reactant-side complex along the gas-phase abstraction path from Pt(CH3)2(CO)2 + OH to Pt(CH2)(CH3)(CO)2 + H2O, doublet; PBE0-D3(BJ)//ωB97X-D3(BJ) (remark: not checked against measurements); enthalpy change from the free reactants at 298 K: -46.5 kJ/mol
otherwise clean Si(001)-2×1, reaction SnCl3* → SnCl2* + Cl* (decomposition of an adsorbed fragment; the group's Cl moves to a surface Si atom that is three or more bonds from its site, and its Sn atom bonds to a surface Si atom that is three or more bonds from its site) at neighbouring atoms of two dimers in one row (Si-SnCl3 and Si-Cl), 2.36 nm² cell; RPBE//r2SCAN+rVV10 (remark: not checked against measurements; a state with two lone dangling bonds may have a lower, spin-polarized form; the surface rearranged as it relaxed); ΔE_rxn: -0.05 eV
reaction Ir(EtCp)(cod)* → Ir(EtCp)* + cod* on Ir(111) precovered with 5.6 NH per nm², 1.61 nm² cell, cod: 1,5-cyclooctadiene; rev-vdW-DF2 (remark: this method missed its lab check on clean surfaces' barriers; the layer has a lower arrangement that the search missed; the search may have missed a lower arrangement of the layer; the path may rise further; only an estimate, as no saddle converged; DFT didn't follow the whole path); E_a from the adsorbed reactant: 2.38 eV; E_TS relative to the gas-phase reactant: 1.25 eV
the gas-phase dissociative electron attachment e⁻ + CoCp(chd) → CoCp⁻ + chd, chd: 1,3-cyclohexadiene; ωB97M-V//ωB97X-D3(BJ) (remark: not checked against measurements; a structure keeps a stray imaginary mode); thermochemical onset at 0 K: 1.55 eV
monoclinic zirconium dioxide, complex of a Cl-for-O substitution and an interstitial F atom, charge -1, spin 1/2, on the O site with 3 Zr at a mean 2.09 Å, about C1 symmetry, nucleus: Zr with 7 O at 2.05 to 2.28 Å, 5.63 Å from the atom with the most spin; PBEsol on HSE06 geometries (remark: hardly checked against measurements for such a metal; the orbital term is left out, and may be large; the isotropic part lacks core polarization); ⁹¹Zr anisotropic hyperfine coupling constant b (A∥ = a + 2b): 0.34 MHz
bare W(110), one impact of a neutral 50 eV Ar atom, incident along the normal, on a line that passes 1.57 Å from W at the top and 1.69 Å from W at the top, slab at 0 K, depths below the host's highest atom, negative above it; r2SCAN molecular dynamics (remark: one trajectory, not a mean); projectile kinetic energy at 108.4 fs: 13.45 eV
A-lanthana, complex of a Si-for-La substitution and a Sr-for-La substitution, charge +1, spin 1/2, about C1 symmetry, nucleus: La with 7 O at 2.33 to 2.69 Å, 2.61 Å from the atom with the most spin; PBEsol on HSE06 geometries (remark: a lower, rearranged state exists); Voronoi atomic spin population ρ: 0.013 electrons
zinc-blende SiGe, complex of a P-for-Ge substitution and a vacant Ge site, an ordered alloy, net spin 1 μB at charge 0 and 0 μB at charge -1; HSE06 (remark: the same atoms are lower as another defect; it has rearranged away from the named sites; other motions may carry the capture; the carrier changes its orbital on the way; one vibration describes it poorly; such barriers missed their lab check, and real ones can be far lower); Marcus barrier for electron capture in charge state 0: 0.10 eV